{"compound": "AlN(10-10), with one NH2 on each top Al and one H on each top N", "system": "Al atom (in AlCl2; bonded to 2 Cl, and to 2 N of the surface) of the adsorbed product of the step N-H* + AlCl3 → N-AlCl2* + HCl, coverage 1.08 per nm²", "method": "HSE06 ΔSCF on r2SCAN+rVV10 geometries", "remark": "its lab check passed, but had no case like this; its calibration, in a metal, may not carry over; the product may have lower forms", "Al 2p3/2 binding energy (referenced to the vacuum level of the adsorbate-free surface, calibrated to one measured line) [eV]": 78.82}
{"compound": "a-In–Ga–Zn–O with cation ratio In:Ga:Zn = 3:1:2", "system": "O atom (bonded to 2 In and 2 Zn; 3.77 Å from the defect) at interstitial H (charge +1; as a hydroxyl; nearest metals In at 2.6 Å, In at 2.6 Å, In at 2.7 Å, Ga at 2.8 Å and Ga at 2.9 Å)", "method": "HSE06 on r2SCAN geometries", "remark": "such values missed their lab check; a learned potential made the glass", "oxygen-17 quadrupolar coupling C_Q [MHz]": -2.49}
{"compound": "TiN (100), bare", "system": "MoO2Cl2 adsorbed on a full inhibitor layer of pivalic acid (bound by tBuCOOH → C5H9O2* + ½ H2; 3.9 per nm²), 1.78 nm² periodic slab model", "method": "optB88-vdW//r2SCAN+rVV10", "remark": "not checked against measurements; the adsorbed precursor is ionized, so this holds only at about one per cell; the reference layer relaxed to a lower form", "adsorption energy of the intact molecule, negative when bound [eV]": -0.70}
{"compound": "amorphous SiO2 with 4.1 F per nm²", "system": "surface O atom (bonded to Si, and to C of the adsorbate; 2.1 Å below the adsorbate-free surface's top heavy atom) beside reacted butanal (inserted into a surface Si-O bond), coverage 0.69 per nm²", "method": "PBEsol ΔSCF on r2SCAN+rVV10 geometries", "remark": "its lab check passed, but had no case like this; one small patch, and a learned potential made the glass; the surface is metastable, as it has a lower form; other products may be lower", "O 1s binding energy (referenced to the vacuum level of the adsorbate-free surface, calibrated to one measured line) [eV]": 538.41, "O 1s binding energy shift relative to the substrate peak [eV]": -0.36}
{"compound": "amorphous In-Ga oxide (In:Ga = 1:1)", "system": "O atom (bonded to 1 In and 2 Ga; 2.73 Å from the defect) at an O vacancy (charge +2; the missing O was bonded to 3 In and 1 Ga; nearest metals Ga at 2.0 Å, In at 2.3 Å, In at 2.5 Å, In at 2.7 Å and In at 3.3 Å)", "method": "r²SCAN", "remark": "not checked against measurements; a learned potential made the glass; without the cell's charged background, about 0.2 eV higher per unit of positive charge; with the core hole its sign may differ", "initial-state ΔBE(O 1s) vs. the O mean in the defect-free film [eV]": 0.25, "defect-induced initial-state shift in the O 1s binding energy of the same atom [eV]": 0.26}
{"compound": "W (110), bare", "system": "bis(diethylamino)silane adsorbed on a full inhibitor layer of aniline (bound by aniline → C6H6N* + ½ H2; 2.0 per nm²), 1.48 nm² periodic slab model", "method": "r2SCAN+rVV10", "remark": "not checked against measurements", "adsorption energy of the intact molecule, negative when bound [eV]": -2.21}
{"compound": "(0001) face of ruthenium with 25% of its hcp hollows filled by oxygen in a 2×2 superstructure", "system": "surface O atom (bonded to 3 Ru, and to Ga of the adsorbate; level with the adsorbate-free surface's top heavy atom) beside intact adsorbed GaEt3, adsorbed at a surface density of 0.99 × 10¹⁴ per cm²", "method": "RPBE ΔSCF on r2SCAN+rVV10 geometries", "remark": "its lab check passed, but had no case like this; at best metastable, as a reacted form is lower", "binding energy of the O 1s photoemission line (zero at the Fermi level, calibrated using one measured line) [eV]": 530.59}
{"compound": "Mo solute atom at the [1-10]-axis Σ11 symmetric tilt CSL boundary on the (113) plane of fcc Ir", "system": "areal solute density 1/0.86 nm⁻²", "method": "GGA-PBEsol", "remark": "the same calculation in r2SCAN missed its lab check", "segregation energy at the most stable site, relative to a substitutional site in bulk Ir (negative = favorable segregation) [eV]": -0.05}
{"compound": "amorphous In-Zn-O with In:Zn = 1:1", "system": "O atom (bonded to 3 In at 2.02 to 2.16 Å), defect-free quenched configuration #1", "method": "r2SCAN with semicore states", "remark": "such values missed their lab check; a learned potential made the glass", "oxygen-17 quadrupolar coupling C_Q [MHz]": 5.29}
{"compound": "amorphous In-Ga-Zn oxide (In:Ga:Zn = 3:1:1)", "system": "O atom (bonded to 2 In, 1 Ga and 1 Zn; 3.00 Å from the defect) at an O vacancy holding two H (charge +2; as one H on metal and a hydroxyl; the missing O was bonded to 3 In and 1 Ga; nearest metals Ga at 1.7 Å, In at 2.3 Å, In at 2.6 Å, In at 2.9 Å and In at 3.3 Å)", "method": "r²SCAN", "remark": "such values missed their lab check; a learned potential made the glass", "oxygen-17 quadrupolar coupling C_Q [MHz]": -1.49, "electric field gradient asymmetry parameter": 0.69}
{"compound": "gas-phase dissociative ionization e⁻ + Ta(OEt)4 → Ta(OEt)3⁺ + OEt + 2 e⁻", "method": "ωB97M-V//ωB97X-D3(BJ)", "remark": "not checked against measurements; a structure keeps a stray imaginary mode", "thermochemical threshold at 0 K [eV]": 9.35}
{"compound": "an isolated pair of neutral F and Cu atoms", "system": "lowest electronic state found, the interaction energy over the bare nuclei's repulsion", "method": "scalar-relativistic r2SCAN", "remark": "not checked against measurements", "screening function at r = 0.45 Å": 0.0825, "screening function at r = 0.5 Å": 0.0653, "screening function at r = 0.6 Å": 0.0424, "screening function at r = 0.7 Å": 0.0285, "screening function at r = 0.8 Å": 0.0193, "screening function at r = 0.9 Å": 0.0126}
{"compound": "reaction Al(CH3)(Cp)* → Al(CH3)* + (Cp)* on Al/Ir-terminated IrAl(110)", "method": "harmonic transition-state theory on RPBE//rev-vdW-DF2", "log10 of the forward rate coefficient in s⁻¹ at 200 °C": 9.8, "log10 of the forward rate coefficient in s⁻¹ at 300 °C": 10.4, "log10 of the forward rate coefficient in s⁻¹ at 400 °C": 10.9, "300 °C reverse rate constant per site at unit coverages, log10(k/s⁻¹)": 8.5}
{"compound": "a Si dangling bond (backed by three O) near the interface of SiO2 on Si0.75Ge0.25(001) strained to Si", "system": "3.6 Å into the amorphous SiO2 from interface 2, Fermi level at the VBM of Si0.75Ge0.25, against H2 molecules", "method": "HSE06", "remark": "one site in one model; not checked against measurements", "ΔE_f (q = +1) from the H-terminated site [eV]": 2.14, "ΔE_f (q = 0) from the H-terminated site [eV]": 1.97, "ΔE_f (q = -1) from the H-terminated site [eV]": 3.56}
{"compound": "CaPtSn", "space_group": "No. 62", "system": "r²SCAN meta-GGA geometry, axes labelled c, a, b from longest to shortest", "method": "GGA-PBEsol", "Sharvin conductance per unit area through the (001) plane [×10¹⁵ S/m²]": 0.391, "Sharvin conductance per unit area through the (100) plane [×10¹⁵ S/m²]": 0.282, "Sharvin conductance per unit area through the (010) plane [×10¹⁵ S/m²]": 0.413, "Sharvin conductance per unit area through the (110) plane [×10¹⁵ S/m²]": 0.380, "Sharvin conductance per unit area through the (101) plane [×10¹⁵ S/m²]": 0.361, "Sharvin conductance per unit area through the (011) plane [×10¹⁵ S/m²]": 0.427}
{"compound": "(100)-oriented β-ZrF4 surface", "system": "reaction Zr(THF)* + 4 F* → Zr vacancy + ZrF4(THF)(g) at a top Zr atom (originally bonded to 6 F), in-plane supercell area: 1.54 nm2", "method": "ωB97M-V//r2SCAN+rVV10", "remark": "not checked against measurements", "E_des of the etch product [eV]": 4.13}